When Cs2Fe2As2O7 [Imm2] is calculated with PBE+U, the largest spin moment on one atom is 4.180 μB.